1. Si(100)-(2×1):H with one H per dimer atom, reaction Ru(chd)(CO)3 → Ru(chd)(CO)2* + CO (Ru(chd)(CO)3 = tricarbonyl(1,3-cyclohexadiene)ruthenium), 1.18 nm² cell: HSE06-D3(BJ)//r2SCAN+rVV10 (remark: r2SCAN+rVV10 missed its lab check on barriers) transition-state energy relative to the adsorbed state 1.52 eV, transition-state level, with the zero of energy at the separated reactants 0.92 eV
2. SiMe3(NMe2) adsorbed on diamond(100)-(2×1), with one H on each dimer atom, coverage 0.99 per nm², intact: rev-vdW-DF2//r2SCAN+rVV10 (remark: not checked against measurements) adsorption energy (negative if bound) -0.46 eV
3. Si(001)-2x1:Cl, reaction Si2H6(g) + Cl* → SiH3* + SiH3Cl(g) (exchange with a surface group; the two bonds swap partners) at a surface Ge atom next to Ge, 2.36 nm² cell: ωB97M-V//r2SCAN+rVV10 (remark: not checked against measurements) forward reaction barrier from the adsorbed state 2.13 eV, ΔE‡ measured from the infinitely separated reactants 1.87 eV, reverse barrier from the adsorbed products 2.73 eV
4. gas-phase ion-pair formation e⁻ + FeCpCl(CO) → FeCpCl⁻ + CO⁺ + e⁻: ωB97M-V//ωB97X-D3(BJ) (remark: not checked against measurements; a ground state's spin is unsure) thermodynamic energy threshold E$_{thr}$ at 0 K 13.17 eV
5. gaseous GeMe2Cl, name: chlorodimethylgermanium: ωB97M-V//ωB97X-D3(BJ) weight of Ge-centered 4p orbitals in the vertical-ionization hole orbital 50 %, weight of Ge-centered 4s orbitals in the vertical-ionization hole orbital 14 %, weight of C-centered 2p orbitals in the vertical-ionization hole orbital 12 %, weight of Cl-centered 3p orbitals in the vertical-ionization hole orbital 12 %, weight of H-centered 1s orbitals in the vertical-ionization hole orbital 6 %, rms radius of the hole orbital for vertical ionization 1.8 Å
6. Pb2ZrTiO6 [R3m], Y on Pb's site, on the 3a site with 9 O neighbours at a mean 2.77 Å, with the pure elements as reservoirs: HSE06 hybrid DFT (remark: a hybrid suits this metal reservoir poorly; not checked against measurements) midgap formation energy -5.68 eV, lowest-formation-energy charge state at midgap 1 e, formation energy E$_{f}$ of the defect with charge +1 for a Fermi level at the top of the valence band -7.64 eV
7. bare W(110) versus amorphous Si3N4 with 4.3 NH2 and 4.3 NH per nm², initial uptake of HfCl4 after the inhibitor dichlorodimethylsilane (100 Pa; a full layer wherever it stays), precursor at 10 Pa: transition-state theory on r2SCAN+rVV10 (no better than guessing on published processes) (remark: this method missed its lab check on sticking probabilities; first steps on ideal surfaces, not a film's selectivity; one patch of a glass that a learned potential made; the limits are for a further step that takes 1 s or no time; the slab has a lower form; this approach missed its lab check on selectivity; uptake on W(110) is rough) lower bound on the base-10 logarithm of the uptake rate on W(110) relative to Si$_{3}$N$_{4}$ at 150 °C 6.1, lower bound on the base-10 logarithm of the uptake rate on W(110) relative to Si$_{3}$N$_{4}$ at 250 °C 2.7, lower bound on the base-10 logarithm of the uptake rate on W(110) relative to Si$_{3}$N$_{4}$ at 350 °C 0.5, upper limit of log10 of the uptake rate on W(110) over that on Si$_{3}$N$_{4}$ at 150 °C 14.4, upper limit of log10 of the uptake rate on W(110) over that on Si$_{3}$N$_{4}$ at 250 °C 12.9, upper limit of log10 of the uptake rate on W(110) over that on Si$_{3}$N$_{4}$ at 350 °C 11.8
8. β-Ga2O3 [C2/m], Nb on Ga's site, octahedral Ga site, charge +2, no free-carrier scattering, averaged over directions: PBEsol (partly with r2SCAN force constants) + T-matrix and Boltzmann transport (remark: the same calculation in r2SCAN missed its lab check on dopants that give free carriers; the defect's scattering is probably a little low) κ$_{L}$ at room temperature with 1 × 10¹⁷ defects/cm³ 17.0 W m-1 K-1, κ$_{ph}$ (T = 300 K, n$_{def}$ = 1 × 10¹⁸ cm⁻³) 16.9 W m-1 K-1, κ$_{lat}$(300 K) at a defect concentration of 1×10¹⁹ cm⁻³ 16.5 W m-1 K-1, κ$_{latt}$(300 K) at a defect concentration of 1×10²⁰ cm⁻³ 13.7 W m-1 K-1, phononic thermal conductivity at room temperature with 1 × 10²¹ defects per cubic centimetre 7.63 W m-1 K-1
9. model native oxide of W: a-WO$_{3}$, 4.1 OH nm⁻², MoO2Cl2 adsorbed on a full inhibitor layer of butanethiol (bound by BuSH + OH* → C4H9S* + H2O; 4.1 per nm²), 1.46 nm² cell: transition-state theory on r2SCAN+rVV10 (remark: not checked against measurements; one patch of a glass that a learned potential made; with estimated vibrations) activation energy for molecular desorption from the Arrhenius equation at 400 °C 0.76 eV, log10 of the pre-exponential factor for molecular desorption in s⁻¹ at 400 °C 17.7, lg(k$_{des}$/s⁻¹), molecular desorption, T = 250 °C 10.4, lg(k$_{des}$/s⁻¹), molecular desorption, T = 400 °C 12.0, lg(k$_{des}$/s⁻¹), molecular desorption, T = 550 °C 13.1
10. the reaction SiH3I* → SiH3* + I* on Si-terminated C54-TiSi2(111) precovered with 15.4 Si per nm², 1.36 nm² cell: rev-vdW-DF2 (remark: this method missed its lab check on clean surfaces' barriers; the surface itself rearranges; the layer is metastable) E$_{a}$ from the adsorbed reactant 0.39 eV, apparent activation energy relative to the gas-phase reactant -0.12 eV
11. NH$_{3}$ adsorbed on a bare GaSb(110) slab, coverage 0.63 per nm², intact: rev-vdW-DF2//r2SCAN+rVV10 (remark: the same calculation in r2SCAN+rVV10 missed its lab check) adsorption energy (negative if bound) -1.02 eV
12. interstitial oxygen in amorphous InGaZnO$_{4}$ quenched at 270 K/ps, at a site where it rests at charge 0 as a peroxide ion, with O bonded to Ga at 1.84 Å, Zn at 2.01 Å, and O bonded to In at 2.13 Å, Fermi level at the conduction band minimum, against ½O2: r2SCAN meta-GGA (remark: a learned potential made the glass; not checked against measurements, and a related check on crystals missed; a single hole may be bound too weakly; one site in one model; a lower form of another sort isn't counted) formation energy at charge -1 0.30 eV
13. amorphous In-Ga-Zn oxide (In:Ga:Zn = 2:1:2), O atom (bonded to 1 In, 2 Ga and 1 Zn at 1.89 to 2.46 Å), defect-free, quenched sample 4: r2SCAN meta-GGA (remark: such values missed their lab check; a learned potential made the glass) ¹⁷O quadrupole coupling C_Q (eQV_zz/h) 3.74 MHz, asymmetry parameter of the nuclear quadrupole interaction 0.75
14. wurtzite Al$_{0.67}$Sc$_{0.33}$N doped with 16.7% B on the cation sites, (0001) film at 0% biaxial strain, one quasi-random Al24Sc16B8N48 cell, single domain: DFT (PBEsol) (remark: the same calculation in r2SCAN+rVV10 missed its lab check) d$_{33}$,eff of a clamped film along the film normal 14.79 pm/V
15. amorphous In-Ga-Zn oxide (In:Ga:Zn = 5:1:3), In atom (bonded to 6 O; 3.97 Å from the defect) at an O vacancy holding two H (charge +2; as one H on metal and a hydroxyl; the missing O was bonded to 2 In and 1 Zn; nearest metals In at 2.0 Å, In at 2.1 Å, Zn at 2.3 Å, In at 3.2 Å and Zn at 3.3 Å): r2SCAN meta-GGA (remark: such values missed their lab check, which had only other elements; a learned potential made the glass) ¹¹⁵In quadrupole coupling C_Q (eQV_zz/h) 118 MHz, asymmetry parameter of the nuclear quadrupole interaction 0.88
16. the gas-phase dissociative ionization e⁻ + W(CO)5(NH3) → W(CO)4(NH3)⁺ + CO + 2 e⁻: PBE0-D3(BJ)//ωB97X-D3(BJ) (remark: not checked against measurements) thermodynamic energy threshold E$_{thr}$ at 0 K 9.32 eV